DFT results

formula & space group & system & method & remark & ΔH$_{f}$ [eV/atom] \\
\hline
orthorhombic Mo$_{3}$NbTi$_{2}$ & Amm2 & - & r2SCAN-L & doubtful: it includes the strain energy of another functional's geometry & -0.11 \\
triclinic Al$_{2}$AgCuSTe$_{3}$ & P1 & - & rSCAN & doubtful: it includes the strain energy of another functional's geometry & -0.53 \\
tetragonal Tl$_{2}$SeI$_{4}$ & I4/mmm & - & DFT (PBEsol) & - & -0.50 \\
OsTlO3 & R-3 & - & SevenNet-0 (machine-learned potential) & doubtful: it relaxed to a cell whose proportions differ from the given one's by over 8% & -0.93 \\
monoclinic Ca$_{5}$SrSe$_{6}$ & C2/m & - & hybrid DFT (HSE06) & - & -2.21 \\
tetragonal SnPb$_{2}$SrO & P4/mmm & - & r2SCAN+rVV10 & doubtful: it includes the strain energy of another functional's geometry & -0.91 \\
AgCu2Al & P4mm & - & r2SCAN+D3(BJ)+SOC & doubtful: it includes the strain energy of another functional's geometry & -0.05 \\
HfH2Se2 & C2/m & - & DFT (PBEsol) & doubtful: it relaxed to a cell whose proportions differ from the given one's by over 8% & -0.79 \\
monoclinic SnSr$_{2}$O$_{2}$S$_{2}$ & C2/m & - & MACE-MPA-0 (machine-learned potential) & - & -1.98 \\
B2 YAl & - & - & DFT (PBEsol) & - & -0.44 \\
Ni4TiSi3 & Cmm2 & - & PET-OMat-S (machine-learned potential) & - & -0.43 \\
monoclinic FeAs$_{4}$ & C2/m & - & OFR2 & doubtful: it includes the strain energy of another functional's geometry & -0.15 \\
monoclinic CuClI & C2/m & 2D slab, 1 layer & DFT (LDA) & doubtful: it includes the strain energy of another functional's geometry & -0.51 \\
Hg8SeS3Te4 & C2 & - & DFT (LDA) & - & -0.22 \\
orthorhombic ZnTi$_{2}$O & Cmcm & - & SevenNet-l3i5 (machine-learned potential) & - & -1.31 \\
monoclinic ordered ZnSe$_{0.375}$Te$_{0.625}$ & Cm & - & DFT (r2SCAN) & - & -0.64 \\